- Ru4VGe3 in I4/mmm: r2SCAN+D3(BJ)-ATM mean density of states in a window of roughly ±0.2 eV centred on EF 0.300 states/eV per atom, maximum local spin moment 1.008 μB
- WNbTa4 in P4/mmm: r2SCAN mean density of states in a window of roughly ±0.2 eV centred on EF 1.084 states/eV per atom
- In3Mg8 (110) surface in C2/m, 8.1 Å film: LDA mean density of states in a window of roughly ±0.2 eV centred on EF 0.440 states/eV per atom
- Al4Ni3Ru (110) surface in P4/mmm, 4.2 Å film: r2SCAN mean density of states in a window of roughly ±0.2 eV centred on EF 0.651 states/eV per atom
- Ir6VTi5 (001) surface in Immm, 18.2 Å film: MS1 mean density of states in a window of roughly ±0.2 eV centred on EF 0.749 states/eV per atom
- In2AuBa8 (110) surface in C2/m, 11.2 Å film: PBEsol mean density of states in a window of roughly ±0.2 eV centred on EF 1.197 states/eV per atom
- SnRhSr (100) surface in P4/nmm, 9.0 Å film: HSEsol mean density of states in a window of roughly ±0.2 eV centred on EF 0.338 states/eV per atom
- VSc2C2 (110) surface in C2/c, 9.1 Å film: WC mean density of states in a window of roughly ±0.2 eV centred on EF 0.657 states/eV per atom
- CuNiCo4 (11-20) surface in P3m1, 4.9 Å film: PBEsol mean density of states in a window of roughly ±0.2 eV centred on EF 1.230 states/eV per atom, spin polarization near the Fermi level -72.36 %, maximum local spin moment 1.908 μB
- FePd5, (010) film, about 11 Å thick: r2SCAN mean density of states in a window of roughly ±0.2 eV centred on EF 0.756 states/eV per atom, spin polarization near the Fermi level -47.91 %, maximum local spin moment 3.620 μB
- In4Sc4Y5 (101) surface in I4/m, 13.2 Å film: vdW-DF3-opt1 mean density of states in a window of roughly ±0.2 eV centred on EF 1.267 states/eV per atom
- SnVTi2, (110)-oriented film, about 12 Å thick (on the ordered crystal's own axes): HISS (remark: doubtful: a missing or small moment may come from starting with too little spin, or none) mean density of states in a window of roughly ±0.2 eV centred on EF 0.616 states/eV per atom
- TaO (tantalum(II) oxide) in Pm-3m, (110) slab, 6.9 Å film: r2SCAN mean density of states in a window of roughly ±0.2 eV centred on EF 0.528 states/eV per atom
- La6GeTe3S2 (010) surface in C2/m, 19.3 Å film: r2SCAN+D3(BJ)-ATM+SOC mean density of states in a window of roughly ±0.2 eV centred on EF 0.489 states/eV per atom
- Y2Rh2Zn in Immm: HISS mean density of states in a window of roughly ±0.2 eV centred on EF 0.396 states/eV per atom
- Pd3W, (100)-oriented film, about 9 Å thick ({0001} on the underlying hexagonal axes): PBEsol mean density of states in a window of roughly ±0.2 eV centred on EF 0.834 states/eV per atom
- CoRu3 in P63/mmc: PBEsol mean density of states in a window of roughly ±0.2 eV centred on EF 0.931 states/eV per atom
- Al4TaTi (010) surface in Cmcm, 18.2 Å film: WC mean density of states in a window of roughly ±0.2 eV centred on EF 0.479 states/eV per atom
- Sn2RhLa (100) surface in Cmcm, 11.3 Å film: r2SCAN mean density of states in a window of roughly ±0.2 eV centred on EF 0.650 states/eV per atom
- Sc3Rh2Ag in P4/mmm, (110) surface, 6.8 Å film: HSE06 mean density of states in a window of roughly ±0.2 eV centred on EF 0.537 states/eV per atom
- Cu2PdSc2 in P4/mbm: BEEF-vdW mean density of states in a window of roughly ±0.2 eV centred on EF 0.839 states/eV per atom
- SnAu3La3Mg2 in Amm2: r2SCAN mean density of states in a window of roughly ±0.2 eV centred on EF 0.576 states/eV per atom
- Rh4MoZr5 (110) surface in P4/mmm, 4.7 Å film: PBEsol (remark: doubtful) mean density of states in a window of roughly ±0.2 eV centred on EF 0.933 states/eV per atom
- InAgPtSc, (110)-oriented film, about 12 Å thick, with Au for the outermost Ag: HSE06 (remark: doubtful) mean density of states in a window of roughly ±0.2 eV centred on EF 0.377 states/eV per atom
- Mo3Ti (110) surface in Fm-3m, 6.6 Å film: r2SCAN mean density of states in a window of roughly ±0.2 eV centred on EF 1.112 states/eV per atom
- Au8Pd, (110)-oriented film, about 12 Å thick ({100} on the underlying cubic axes): PBEsol (remark: doubtful) mean density of states in a window of roughly ±0.2 eV centred on EF 0.264 states/eV per atom
- CuBe in Pm-3m: r2SCAN mean density of states in a window of roughly ±0.2 eV centred on EF 0.233 states/eV per atom, mean Fermi velocity ⟨vF⟩ 11.75 10⁵ m/s
- In2CuSb2 in P21/c: r2SCAN+D4+SOC mean density of states in a window of roughly ±0.2 eV centred on EF 0.338 states/eV per atom
- VTaN (11-20) surface in P3m1, 6.0 Å film: HSE06 mean density of states in a window of roughly ±0.2 eV centred on EF 0.476 states/eV per atom
- VMo3, (010) film, about 9 Å thick ({110} on the underlying cubic axes), with Nb for the outermost V: HSE06 (remark: doubtful) mean density of states in a window of roughly ±0.2 eV centred on EF 0.565 states/eV per atom
- Al2Ga2Co3 (10-11) surface in R-3m, 10.2 Å film: LDA mean density of states in a window of roughly ±0.2 eV centred on EF 0.772 states/eV per atom, maximum local spin moment 0.000 μB
- rocksalt thorium(IV) carbide (001) surface in Fm-3m, 13.2 Å film: r2SCAN mean density of states in a window of roughly ±0.2 eV centred on EF 0.296 states/eV per atom